KNaLaNbO5(100) (space group P4/nmm, tetragonal), 8.6 Å film by DFT-HSE06 => mean nearest-neighbor separation 2.081 Å, film thickness (nucleus to nucleus) 9.651 Å, minimum interatomic distance 1.781 Å
monazite-type lanthanum arsenate, point defect Ge_{As}, 1 in 4 by BEEF-vdW => net μ_spin per cell 1 μ_B, highest spin magnetic moment among all atomic sites 0.555 μ_B
Au6Sn2Bi (space group C2/c), Sb substituting for Bi, 1 in 4 by DFT-r2SCAN => length of lattice vector a 11.57 Å, unit-cell parameter b 9.512 Å, unit cell dimension c 7.687 Å, average distance from the dopant site to its 10 nearest neighbors 3.068 Å, relative variation of the volume per atom -0.495 %
berndtite (tin(IV) sulfide) (space group P-3m1, trigonal) by r2SCAN+D3(BJ) => harmonic mean of the directional hole effective masses 1.094 m0
VNi4Al (space group C2/m) by PET-OMat-S (machine-learned potential) => bulk modulus K 185 GPa
MgTi2Pt2(100) (space group P4/mbm, tetragonal), 7.5 Å film by HSE12s => workfunction 4.21 eV
Na2FeBr4 (space group Cmmm, orthorhombic), point defect Cl_{Br} (5-fold site), 25% Cl by DFT-HSE06 (remark: doubtful: the run may have ended in a false, metastable or unconverged electronic or spin state) => theoretical maximum bandgap in the neighbourhood of the Fermi energy 3.283 eV, theoretical E_LUMO − E_HOMO 3.283 eV
SrMg2F6 (space group P-31m, trigonal) by PET-MAD-S 1.6+D3(BJ) (machine-learned potential) => elastic modulus C44 49.21 GPa, VRH Poisson's ratio 0.296, longitudinal wave speed cL in a polycrystal 6.084 km/s, polycrystalline shear wave velocity 3.275 km/s, ΘD (elastic) 457.4 K